We ran PBE on Al3BP4 (P-43m) and found that its VRH shear modulus G is 59.19 GPa, its E_Hill is 147.1 GPa, its stiffness matrix element C11 is 152.3 GPa, its stiffness matrix element C12 is 66.38 GPa and its stiffness matrix element C44 is 73.38 GPa.
When C54-titanium disilicide (under biaxial strain of +2% in the (001) plane) is calculated with PBE, the electronic density of states near the Fermi level (within about 0.2 eV) is 0.371 states/eV per atom, the elastic strain energy is 10.47 meV per atom and the direction-averaged in-plane stress σip (positive for tension) is 5.890 GPa.
We ran CHGNet 0.3.0 (machine-learned potential) on bismuth oxytelluride (I4/mmm, tetragonal) and found that its bulk modulus B is 71 GPa.
We ran PBEsol on YScAlN3 (P3m1) and found that its volumetric mass density is 4.996 g/cm³, its ⟨dNN⟩ is 2.209 angstrom, its a-axis lattice constant is 3.181 angstrom, its c-axis lattice parameter is 15.39 angstrom and its mean distance d_avg of the 6 nearest atoms from the Al site is 2.148 angstrom.
When L10 iron palladium (treated as non-magnetic) is calculated with WC (remark: doubtful: it includes the strain energy of another functional's geometry), the relative energy vs. the run started from ferromagnetic order is 723.2 meV per Fe atom.
When Zr2Pt3Se10 (P-3m1, trigonal) is calculated with PBE+D3(BJ), the volumetric mass density is 7.938 g/cm³, the ⟨dNN⟩ is 2.586 angstrom, the a-axis lattice constant is 3.747 angstrom, the c-axis lattice parameter is 26.79 angstrom and the mean distance d_avg of the 6 nearest atoms from the Zr site is 2.691 angstrom.
We ran PBE on GeHfO4 (Cmmm, orthorhombic) and found that its electron effective mass is 0.33 mₑ.
We ran GFN1-xTB (tight binding) on SnSi4C5 (P3m1, trigonal) (under biaxial strain of -0.8% in the (0001) plane) and found that its elastic strain energy is 2.340 meV per atom and its direction-averaged in-plane stress σip (positive for tension) is -4.080 GPa.
When ZrWMo2N4 (P2/m, monoclinic) (under biaxial strain of +2% in the (010) plane) is calculated with PBEsol, the electronic density of states near the Fermi level (within about 0.2 eV) is 0.469 states/eV per atom, the elastic strain energy is 17.46 meV per atom and the direction-averaged in-plane stress σip (positive for tension) is 13.35 GPa.
We ran HSE06@PBE on In3GaO6 (R32, rhombohedral) (R32 atomic arrangement with 38% mixed pairs) and found that its calculated energy band gap is 2.66 eV.
We ran PBE+D4+U on AgBiO2 (P4mm) (remark: doubtful: the gap is so narrow that the bands may be crossed or inverted) and found that its calculated energy band gap is 0.02 eV.
We ran PBE on In2AlP2As (Imm2, orthorhombic) (at the lattice parameters of In2GaP2As) and found that its mh* (harmonic average over directions) is 0.185 mₑ.
We ran PBE on InPGe (P6_3/mmc, hexagonal) (remark: doubtful: it relaxed to a cell whose proportions differ from the given one's by over 8%) and found that its E_form is 0.30 eV/atom.
We ran GW (G0W0@PBE) on MoSeTe (P-6m2, hexagonal) (uniaxial strain ε = +1.5% along [1-100]) and found that its calculated energy band gap is 0.88 eV.
When GeSi2O6 (C222, orthorhombic) (under biaxial strain of -2% in the (100) plane) is calculated with PBEsol (remark: doubtful), the mh* (harmonic average over directions) is 2.718 mₑ.
When NaLa2FeO6 (R-3, rhombohedral) (under biaxial strain of -1% in the (11-20) plane) is calculated with PBEsol, the largest atomic spin magnetic moment is 2.302 μ_B, the elastic strain energy is 1.843 meV per atom and the direction-averaged in-plane stress σip (positive for tension) is -2.237 GPa.
We ran PBE+D3(BJ) on ReSTe (P-6m2, hexagonal) and found that its a-axis lattice constant is 3.315 angstrom, its c-axis lattice parameter is 12.73 angstrom, its volumetric mass density is 9.482 g/cm³, its ⟨dNN⟩ is 2.554 angstrom, its minimum first-shell coordination distance d_min of Re is 2.397 angstrom and its maximum distance from Re to its first-shell neighbors is 2.711 angstrom.
We ran PBE on a 2D form of W2S3Se (under an in-plane biaxial strain of +2%) and found that its electron effective mass is 0.30 mₑ.
When CoAuAs2S2 (P2_1, monoclinic) (under biaxial strain of -3% in the (010) plane) is calculated with PBE, the a-axis lattice constant is 5.701 angstrom, the cell parameter along the b axis is 6.084 angstrom, the c-axis lattice parameter is 5.785 angstrom, the volumetric mass density is 7.778 g/cm³, the ⟨dNN⟩ is 2.314 angstrom and the minimum first-shell coordination distance d_min of As is 2.287 angstrom.
We ran r2SCAN on caesium iodide (Fm-3m, cubic) and found that its electron effective mass is 0.36 mₑ. Experimentally, CsI (CsCl type, Pm-3m) has an electron mass of 0.42 m_e (band mass, not polaron mass).
When In3Cu5O4 (Cm, monoclinic) is calculated with r2SCAN, the calculated energy band gap is 0.00 eV.
When aluminium orthovanadate (Cmmm, orthorhombic) is calculated with r2SCAN, the mh* (harmonic average over directions) is 1.708 mₑ.
We ran PBE on HfMoN2 (P-3m1) (+3% biaxial strain in the (0001) plane) (remark: doubtful) and found that its electronic density of states near the Fermi level (within about 0.2 eV) is 0.384 states/eV per atom and its mean carrier speed at the Fermi energy is 3.249 10⁵ m/s.
We ran MACE-MPA-0 (machine-learned potential) on YCuNi4 (Cmmm, orthorhombic) (remark: without LO-TO splitting) and found that its highest phonon wavenumber at q = 0 (without LO–TO splitting) is 289 1/cm.
We ran HSEsol on Na2OsBr6 (Fm-3m) and found that its largest atomic spin magnetic moment is 1.264 μ_B.
When Cr6RuCoN2 (P4/mmm, tetragonal) is calculated with SevenNet-l3i5 (machine-learned potential), the bulk modulus B is 281 GPa.
When V2TaTiC4 (P2/c, monoclinic) (under biaxial strain of -1.5% in the (100) plane) is calculated with GFN1-xTB (tight binding) (remark: doubtful: it relaxed to a cell whose proportions differ from the given one's by over 8%), the elastic strain energy is 7.019 meV per atom and the direction-averaged in-plane stress σip (positive for tension) is -9.627 GPa.
We ran PBEsol on PtPdSe3S (P21) (-1.5% uniaxial strain along [010]) and found that its calculated energy band gap is 0.39 eV.
We ran PW91 on a 2D form of WMoTe4 (under an in-plane biaxial strain of +2.4%) and found that its mh* (harmonic average over directions) is 0.499 mₑ.
We ran PBEsol on WGe2SiO8 (Cmm2, orthorhombic) (remark: without LO-TO splitting) and found that its highest phonon wavenumber at q = 0 (without LO–TO splitting) is 819 1/cm.
When Sn2Ge2SSe3 (Pm) (-2% biaxial strain in the (001) plane) is calculated with GW (G0W0@PBE), the calculated smallest direct gap is 0.951 eV.
We ran PBEsol on AuNiSe2 (Amm2) (at 4.5 GPa) and found that its maximum distance from Se to its first-shell neighbors is 2.516 angstrom and its volumetric change is -6.009 %.